Calculated properties

the Wannier-Mott model (on r2SCAN's masses and permittivity) gives ZnInGaS₄ in I4̄ (remark: by the Wannier-Mott model) a calculated Eb of the optical-gap exciton of 0.07 eV.
the Wannier-Mott model (on r2SCAN's masses and permittivity) predicts that TlLaO₃ in Pnma (remark: by the Wannier-Mott model) has a calculated Eb of the optical-gap exciton of 0.16 eV.
the Wannier-Mott model (on r2SCAN's masses and permittivity) predicts that LiInSe2 in R-3m (remark: by the Wannier-Mott model) has a calculated Eb of the optical-gap exciton of 0.06 eV.